Formula & Symmetry & System & Theory & Remark & Result \\
\hline
monolayer MoTe2 on TaC(100) & - & - & r2SCAN+rVV10 & - & E$_{vac}$(with sheet) − E$_{vac}$(without sheet) 0.398 eV \\
AlV3O9 & C2/c & interstitial H & r2SCAN with HSE06 band edges & - & ε(-1/0) − E$_{v}$ 3.45 eV; E$_{c}$ − ε(-1/0) 0.45 eV \\
NaAgF5 & C2/c & - & DFT-r2SCAN & - & luminous transmittance of a 10 nm thick film 82 % \\
Ga1 Mg3 Pt4 & I4/mmm & - & DFT-r2SCAN & - & Pt-site V$_{zz}$ 18.4 ×10²¹ V/m²; (V$_{xx}$ − V$_{yy}$)/V$_{zz}$ at the Pt site 0.17 \\
Ir2 Y2 Zn15 & R-3m & 193Ir Mössbauer spectrum & DFT-r2SCAN & - & quadrupole splitting (QS) at the Ir site -0.26 mm/s \\
YCo2NiGa4 & R-3m & - & DFT-r2SCAN & - & antiferromagnetic ordering temperature 222 K; maximum spin-wave velocity 86 km/s \\
Al3 Au1 Ga4 La2 & P-4m2 & - & DFT-r2SCAN & - & Au-site V$_{zz}$ -12.4 ×10²¹ V/m²; (V$_{xx}$ − V$_{yy}$)/V$_{zz}$ at the Au site 0.00 \\
Cu3 Fe1 O6 & Cmmm & - & DFT-r2SCAN & - & Weiss temperature -314 K \\
amorphous La$_{20}$Al$_{20}$O$_{60}$ (at.%) & - & Cl interstitial & DFT-HSE06 & this method missed its lab check; a learned potential made the glass & standard deviation of the vertical 0 → -1 trap level above the valence band edge, taken over sites 0.39 eV \\
Co1 Sc3 & Cmcm & - & DFT-r2SCAN & - & number of electrons in occupied 3d states per Sc atom 1.9; DOS-weighted average of E − E$_{F}$ over occupied Sc 3d states -1.27 eV; number of electrons in occupied 3d states per Co atom 7.9; DOS-weighted average of E − E$_{F}$ over occupied Co 3d states -1.89 eV \\
Na2CaGdF8 & I-4m2 & - & DFT-r2SCAN & - & Curie temp. 92 K; spin-wave stiffness 82 meV Å²; exchange constant A 1.2 pJ/m \\
Au1 Cu1 Mg1 Pd1 & Pmmm & 197Au Mössbauer spectrum & DFT-r2SCAN & - & quadrupole splitting (QS) at the Au site 1.90 mm/s; Au-site V$_{zz}$ 16.4 ×10²¹ V/m²; (V$_{xx}$ − V$_{yy}$)/V$_{zz}$ at the Au site 0.76 \\